Calculated properties

1. tetragonal Sr3HfTiO7 (space group I4mm): DFT (LDA) hole eff. mass (directional harmonic avg.) 1.389 m_e
2. monoclinic CaHfTa2O8 (space group P2), -2.4% uniaxial strain along [001]: DFT-PBEsol (remark: doubtful) hole eff. mass (directional harmonic avg.) 2.371 m_e
3. tetragonal SrTi2GeO6 (space group P4/mmm), at 4 GPa: mBJ (remark: doubtful) hole eff. mass (directional harmonic avg.) 1.394 m_e
4. orthorhombic Cs2Au2Br5F (space group Fmm2): DFT-PBEsol hole eff. mass (directional harmonic avg.) 0.361 m_e
5. tetragonal ScGaAlN3 (space group I4mm): MS2 hole eff. mass (directional harmonic avg.) 0.357 m_e
6. rhombohedral Mg2PI (space group R3m): PBE+D3 (remark: doubtful) hole eff. mass (directional harmonic avg.) 0.438 m_e
7. monoclinic Ga2AlBN4 (space group Cm), at 6 GPa: vdW-DF-cx hole eff. mass (directional harmonic avg.) 1.086 m_e
8. zinc-blende beryllium sulfide (space group F-43m), -2% uniaxial strain along [001]: PBE+D3(BJ) hole eff. mass (directional harmonic avg.) 0.451 m_e
9. monoclinic ordered CuIn0.5Al0.5O2 (space group P2/m): DFT-PBEsol hole eff. mass (directional harmonic avg.) 1.127 m_e, GH 54.74 GPa, Hill-averaged Young's modulus 146.9 GPa, ν_VRH 0.342, isotropic aggregate VP 6.229 km/s
10. orthorhombic ordered W0.25Mo0.75S2 (space group Imm2), -0.5% biaxial strain in the (010) plane: vdW-DF-C09 hole eff. mass (directional harmonic avg.) 0.701 m_e
11. rhombohedral MnTiO3 (manganese titanate) (space group R3c), at 2 GPa: DFT-PBEsol (remark: doubtful) hole eff. mass (directional harmonic avg.) 4.261 m_e
12. monoclinic GeSi2O6 (space group C2): DFT-PBE (remark: doubtful) hole eff. mass (directional harmonic avg.) 3.506 m_e